surface-hydroxylated bixbyite-structured In₂O₃(111) bearing 3.4 bridge-bonded OH per nm², C atom (in C2H6InO3; bonded to 2 H, O and In) of the adsorbed product of the step O-InMe2* + O3 → O-InMe(CH2-OOOH)* (earlier: InMe3 binds at O-H and loses Me as CH4), at a coverage of 0.56/nm² by r2SCAN ΔSCF on r2SCAN+rVV10 geometries (remark: its lab check passed, but had no case like this; the product may have lower forms) → binding energy Eb of the carbon 1s level with respect to the vacuum level of the surface without adsorbates (calibrated to one measured line) 289.84 eV
hydroxylated monoclinic HfO₂(1̄11) surface (2.3 terminal OH/nm², 2.3 bridging OH/nm²), C atom (bonded to 2 F, and to O and Hf of the surface) of intact adsorbed CF2, at a coverage of 0.76/nm² by PBEsol ΔSCF on r2SCAN+rVV10 geometries (remark: its lab check passed, but had no case like this; at best metastable, as a reacted form is lower; a bond of the surface opens) → binding energy Eb of the carbon 1s level with respect to the vacuum level of the surface without adsorbates (calibrated to one measured line) 293.74 eV
clean diamond(100)-(2×1) surface with symmetric dimers, C atom (in C2H6ClSi; bonded to 3 H and Si; one of 2 alike) of reacted SiMe3Cl (split into C2H6ClSi (on C) and CH3 (on C)), at a coverage of 0.99/nm² by r2SCAN ΔSCF on r2SCAN+rVV10 geometries (remark: its lab check passed, but had no case like this; other products may be lower) → binding energy Eb of the carbon 1s level with respect to the vacuum level of the surface without adsorbates (calibrated to one measured line) 289.43 eV, binding energy offset of the carbon 1s photoemission peak from the substrate's own peak -1.52 eV, initial-state term of ΔEB(C 1s) relative to the substrate line -2.28 eV, screening component of the substrate-referenced carbon 1s binding-energy shift 0.76 eV
hydroxylated α-Al2O3(1-102), with 4.1 terminal OH and 4.1 bridging OH per nm², C atom (bonded to H and 2 C; 2.4 Å above the adsorbate-free surface's top heavy atom; one of 2 alike) of intact adsorbed pyridine, coverage 0.82 per nm² by r2SCAN ΔSCF on r2SCAN+rVV10 geometries → binding energy Eb of the carbon 1s level with respect to the vacuum level of the surface without adsorbates (calibrated to one measured line) 290.10 eV
uncovered (111) face of copper, C atom (bonded to 3 H and C; one of 2 alike) of intact adsorbed Et2S, at a coverage of 1.14/nm² by RPBE ΔSCF on r2SCAN+rVV10 geometries (remark: its lab check passed, but had no case like this; the hole is probably overscreened in this small cell) → C 1s core-level binding energy relative to EF (calibrated against one experimental peak) 285.46 eV
uncovered (111) face of platinum, C atom (in C2H5; bonded to 3 H and C; one of 2 alike) of reacted AlEt3 (split into C2H5Al (on Pt) and 2 × C2H5 (on Pt)), at a coverage of 0.94/nm² by r2SCAN ΔSCF on r2SCAN+rVV10 geometries (remark: its lab check passed, but had no case like this; other products may be lower) → C 1s core-level binding energy relative to EF (calibrated against one experimental peak) 283.63 eV
(101) surface of α-cristobalite SiO₂ with a single-silanol density of 4.9 nm⁻², C atom (in C8H17FeN2; bonded to 3 H and C; C-C 1.53 Å; one of 4 alike) of the adsorbed product of the step O-H* + Fe(iPr-amd)2 → O-Fe(iPr-amd)* + HiPr-amd (iPr-amd = N,N'-diisopropylacetamidinato), at a coverage of 0.61/nm² by PBEsol ΔSCF on r2SCAN+rVV10 geometries (remark: its lab check passed, but had no case like this; the product may have lower forms; less sure, as electrons probably drifted into a level that the hole pulls down) → binding energy Eb of the carbon 1s level with respect to the vacuum level of the surface without adsorbates (calibrated to one measured line) 289.98 eV
pristine p(2×2)-reconstructed Ge(100) with buckled dimers, C atom (in C2H5; bonded to 2 H and C, and to Ge of the surface) of reacted GaEt3 (split into C4H10Ga (on Ge) and C2H5 (on Ge)), at a coverage of 0.78/nm² by r2SCAN ΔSCF on r2SCAN+rVV10 geometries (remark: its lab check passed, but had no case like this; other products may be lower) → binding energy Eb of the carbon 1s level with respect to the vacuum level of the surface without adsorbates (calibrated to one measured line) 288.74 eV
Si₀.₅Ge₀.₅(100) surface with OH bound to the Si atom and H to the Ge atom of each dimer, on alternating sides of the row, C atom (in C5H2F6O2; bonded to 3 F and C; one of 2 alike) of reacted hexafluoroacetylacetone (enol) (inserted into a surface Ge-Si bond), at a coverage of 0.82/nm² by PBEsol ΔSCF on r2SCAN+rVV10 geometries (remark: its lab check passed, but had no case like this; one random arrangement of the alloy; other products may be lower; less sure, as electrons probably drifted into a level that the hole pulls down) → binding energy Eb of the carbon 1s level with respect to the vacuum level of the surface without adsorbates (calibrated to one measured line) 296.43 eV
bare Si(111), with adatoms and rest atoms (2×2), C atom (bonded to 3 H and Si; C-Si 1.85 Å; one of 2 alike) of intact adsorbed SiMe3(NMe2), at a coverage of 0.65/nm² by HSE06 ΔSCF on r2SCAN+rVV10 geometries (remark: its lab check passed, but had no case like this; the real surface's full reconstruction is left out) → binding energy Eb of the carbon 1s level with respect to the vacuum level of the surface without adsorbates (calibrated to one measured line) 289.79 eV
clean cubic TaN(100) in a distorted geometry, C atom (bonded to 3 H and Ga) of intact adsorbed GaMe3, at a coverage of 0.65/nm² by PBEsol ΔSCF on r2SCAN+rVV10 geometries (remark: its lab check passed, but had no case like this; the thin slab distorts; the surface is metastable, as it has a lower form; the slab is probably too thin, so it may be 0.4 eV off) → C 1s core-level binding energy relative to EF (calibrated against one experimental peak) 284.45 eV
hydroxyl-covered anatase TiO₂(001) with a terminal OH density of 4.7 × 10¹⁴ cm⁻², C atom (bonded to 3 H and C) of intact adsorbed EtCOOH, at a coverage of 0.78/nm² by r2SCAN ΔSCF on r2SCAN+rVV10 geometries (remark: the real surface's full reconstruction is left out) → binding energy Eb of the carbon 1s level with respect to the vacuum level of the surface without adsorbates (calibrated to one measured line) 290.36 eV
uncovered (110) face of molybdenum, C atom (in C8H20N2Si; bonded to H, N and C, and to 3 Mo of the surface) of reacted SiH2(NEt2)2 (split into C8H21N2Si (on Mo) and H (on Mo)), at a coverage of 0.65/nm² by PBEsol ΔSCF on r2SCAN+rVV10 geometries (remark: its lab check passed, but had no case like this; other products may be lower) → C 1s core-level binding energy relative to EF (calibrated against one experimental peak) 285.38 eV
uncovered (110) face of tungsten, C atom (bonded to 3 H and N; one of 9 alike) of intact adsorbed Ta(NMe2)5, at a coverage of 0.88/nm² by RPBE ΔSCF on r2SCAN+rVV10 geometries (remark: its lab check passed, but had no case like this; partly dissociated, with a bond stretched by over 18%; at best metastable, as a reacted form is lower) → C 1s core-level binding energy relative to EF (calibrated against one experimental peak) 285.16 eV
bare β-Si3N4(0001), C atom (bonded to H and 2 C, and to Si of the surface) of intact adsorbed Ru(EtCp)2, coverage 0.67 per nm² by PBEsol ΔSCF on r2SCAN+rVV10 geometries (remark: its lab check passed, but had no case like this; the surface is metastable, as it has a lower form; partly dissociated, with a bond stretched by over 18%) → binding energy Eb of the carbon 1s level with respect to the vacuum level of the surface without adsorbates (calibrated to one measured line) 289.68 eV
bare Al(111), C atom (bonded to 3 H and C; one of 4 alike) of intact adsorbed Si(OEt)4, coverage 0.91 per nm² by RPBE ΔSCF on r2SCAN+rVV10 geometries (remark: its lab check passed, but had no case like this; the hole is probably overscreened in this small cell; a charge-transfer final state, so the main line may lie higher) → C 1s core-level binding energy relative to EF (calibrated against one experimental peak) 286.31 eV
bare AlN(101̄0) surface, C atom (bonded to O and Mo, and to N of the surface; C-O 1.29 Å, C-Mo 2.20 Å, C-surface N 1.44 Å) of intact adsorbed Mo(CO)6, at a coverage of 1.08/nm² by PBEsol ΔSCF on r2SCAN+rVV10 geometries (remark: its lab check passed, but had no case like this; a bond of the surface opens; less sure, as electrons probably drifted into a level that the hole pulls down) → binding energy Eb of the carbon 1s level with respect to the vacuum level of the surface without adsorbates (calibrated to one measured line) 291.25 eV
bare Ru(0001), C atom (bonded to 3 H and B, and to Ru of the surface; one of 3 alike) of intact adsorbed BMe3, coverage 0.99 per nm² by PBEsol ΔSCF on r2SCAN+rVV10 geometries (remark: its lab check passed, but had no case like this) → C 1s core-level binding energy relative to EF (calibrated against one experimental peak) 283.70 eV
uncovered (111) face of rhodium, C atom (bonded to H, C and Co, and to 2 Rh of the surface) of intact adsorbed dicobalt hexacarbonyl tert-butylacetylene, at a coverage of 1.01/nm² by RPBE ΔSCF on r2SCAN+rVV10 geometries (remark: its lab check passed, but had no case like this; partly dissociated, with a bond stretched by over 18%; at best metastable, as a reacted form is lower) → C 1s core-level binding energy relative to EF (calibrated against one experimental peak) 284.06 eV
hydroxylated hexagonal La2O3(0001), with 10.0 OH per nm², C atom (in C3H7AlO; bonded to H, O and 2 C) of the adsorbed product of the step O-H* + O-AlMe(OiPr)* → (O)2Al(OiPr)* + CH4 (earlier: AlMe2(OiPr) monomer binds at O-H and loses Me as CH4), coverage 0.83 per nm² by HSE06 ΔSCF on r2SCAN+rVV10 geometries (remark: its lab check passed, but had no case like this; one of several forms of this termination; the surface is metastable, as it has a lower form; the product may have lower forms; a little less sure, as it converged slowly) → binding energy Eb of the carbon 1s level with respect to the vacuum level of the surface without adsorbates (calibrated to one measured line) 290.61 eV
ZrO₂(1̄11) (monoclinic, hydroxylated, bridging OH at 4.5 nm⁻²), C atom (bonded to 2 C and F) of intact adsorbed hexafluorobutadiene, at a coverage of 0.75/nm² by PBEsol ΔSCF on r2SCAN+rVV10 geometries (remark: its lab check passed, but had no case like this) → binding energy Eb of the carbon 1s level with respect to the vacuum level of the surface without adsorbates (calibrated to one measured line) 291.71 eV
non-crystalline Ta₂O₅ carrying 4.7 OH per nm² of surface, C atom (in C4H10Al; bonded to 3 H and C; C-C 1.53 Å) of the adsorbed product of the step O-H* + AlEt3 → O-AlEt2* + C2H6, at a coverage of 0.79/nm² by HSE06 ΔSCF on r2SCAN+rVV10 geometries (remark: its lab check passed, but had no case like this; one small patch, and a learned potential made the glass; the surface is metastable, as it has a lower form; the product may have lower forms) → binding energy Eb of the carbon 1s level with respect to the vacuum level of the surface without adsorbates (calibrated to one measured line) 289.22 eV
uncovered (110) face of tantalum, C atom (bonded to 3 H and N; one of 4 alike) of intact adsorbed SiMe2(NMe2)2, at a coverage of 0.81/nm² by PBEsol ΔSCF on r2SCAN+rVV10 geometries (remark: its lab check passed, but had no case like this; at best metastable, as a reacted form is lower) → C 1s core-level binding energy relative to EF (calibrated against one experimental peak) 285.96 eV
uncovered (0001) face of cobalt, C atom (in CH3; bonded to 3 H, and to 3 Co of the surface) of the adsorbed product of the step OMe* → O* + CH3* (earlier: OMe is adsorbed alone), at a coverage of 1.19/nm² by PBEsol ΔSCF on r2SCAN+rVV10 geometries (remark: the product may have lower forms) → C 1s core-level binding energy relative to EF (calibrated against one experimental peak) 283.75 eV